DFT results

La3Zn2Sn in P4/mmm
functional: SevenNet-l3i5 (machine-learned potential)
elastic constant C44: 22.17 GPa
Poisson's ratio (Hill average): 0.360
longitudinal speed of sound in a polycrystal: 3.134 km/s
transverse speed of sound in a polycrystal: 1.464 km/s
elastic Debye temperature: 161.1 K

Sc2S2Se in Immm, +2% uniaxial strain parallel to [001]
functional: TASK
theoretical band gap: 2.14 eV

RaP2O6 in P-31m
functional: PET-MAD-S 1.6 (machine-learned potential)
volume: 12.3 Å³/atom

Li2ZnSnSe2Te2 in C2, at the lattice parameters of Li2CdSnSe2Te2
functional: PBEsol+D3
theoretical band gap: 0.69 eV